{"compound": "Zr2MnIr", "space_group": "P4/mmm, no. 123", "method": "r²SCAN", "ħω_p [eV]": 3.38, "rms electron group velocity at EF [×10⁵ m/s]": 3.58, "figure of merit ρ0λ [×10⁻¹⁶ Ω m²]": 16.5, "minimum plasma frequency [eV]": 1.18, "maximum plasma frequency [eV]": 4.05, "resistivity scaling figure of merit ρλ for the best axis [×10⁻¹⁶ Ω m²]": 11.6}